DFT results

1. Ca2MgCu4Si3 (P-4m2): r²SCAN ρλ along the worst axis 13.3 ×10⁻¹⁶ Ω m²
2. RuCu4Zn5 (Pmmm): r²SCAN ρλ along the worst axis 20.6 ×10⁻¹⁶ Ω m²
3. LaYRh6B4 (Pmmm): r²SCAN ρλ along the worst axis 30.8 ×10⁻¹⁶ Ω m²
4. Y3Ni3Al (Cmcm): r²SCAN ρλ along the worst axis 23.5 ×10⁻¹⁶ Ω m²